| crystal | system | theory | remark | reaction energy with each species adsorbed separately [eV] |
|---|---|---|---|---|
| Si(CH3)3(OC(CH3)(CHC(CH3)(O)))* → acac* + Si(CH3)3* on Ni(111) | acac: acetylacetonate | rev-vdW-DF2 | not checked against measurements | 0.19 |
| Rh(CH2CHCH2)3* dissociation into Rh(CH2CHCH2)2* and CH2CHCH2* on I-precovered Rh(111) (3.8 I/nm²) | lateral cell area: 1.57 nm² | optB88-vdW//rev-vdW-DF2 | this method puts whole depositions too far uphill | -1.86 |